Simulation summary

crystal	space group	theory	energy offset between the first and second valence bands [eV]
orthorhombic Rb3IO5	Cmcm	DFT (r2SCAN)	0.00
triclinic In2F3	P-1	DFT (r2SCAN)	1.86
monoclinic Sc2PbK2O6	C2/m	DFT (r2SCAN)	0.00
trigonal ordered W0.5Mo0.5TeSe	P3m1	r²SCAN+rVV10	0.16
C13H15NO3	P-1	r²SCAN+rVV10	0.04
monoclinic C4H6N4O	P2_1/c	r²SCAN+rVV10	0.00
monoclinic C2H2KN5O2	P2_1/c	r²SCAN+rVV10	0.00
hexagonal NbRbSi3O9	P-6c2	DFT (r2SCAN)	0.03
orthorhombic GeTe2F12	Pnnm	DFT (r2SCAN)	0.00
cubic NpBiK2O6	Fm-3m	DFT (r2SCAN)	0.78
monoclinic Al2MgGeO6	C2/c	DFT (r2SCAN)	0.48
Tutton salt K2Zn(SeO4)2·6H2O	-	DFT (r2SCAN)	0.00
monoclinic PtN2H8O2Cl2	P2_1/m	r²SCAN+rVV10	0.01
monoclinic SnThK2Te4	P2/m	r²SCAN+rVV10	0.68
triclinic C2H9N9O	P-1	r²SCAN+rVV10	0.07
hexagonal PbO (lead(II) oxide)	P6_3mc	r²SCAN+rVV10	0.68
orthorhombic BPSe4	I222	r²SCAN+rVV10	0.72
C8H6AgF6N4P	Fdd2	r²SCAN+rVV10	0.00
triclinic C17H13FO2	P-1	r²SCAN+rVV10	0.03
orthorhombic La2H3P3O9	Pnma	DFT (r2SCAN)	0.00
monoclinic TmPb2SbO6	C2/c	DFT (r2SCAN)	0.08
Sc2Cd3Ge3O12 garnet	-	DFT (r2SCAN)	0.00
C35H38O5	P1	r²SCAN+rVV10	0.01
Sr3La4O9	Cc	DFT (r2SCAN)	0.00
orthorhombic Ag3VO4 (silver orthovanadate)	Pmn2_1	DFT (r2SCAN)	0.00
orthorhombic CuY2FrS4	Cmcm	DFT (r2SCAN)	0.00
C12H13NO2	P21	r²SCAN+rVV10	0.02
chalcopyrite MgSiN2	I-42d	DFT (r2SCAN)	0.19
tetragonal InLa5S8	I-4	DFT (r2SCAN)	1.46
monoclinic ScLi5O4	P2/m	DFT (r2SCAN)	0.00
trigonal Nb2SrBa3O9	P-3m1	DFT (r2SCAN)	0.02
tetragonal ZnSrCl4	I4_1/a	r²SCAN+rVV10	0.00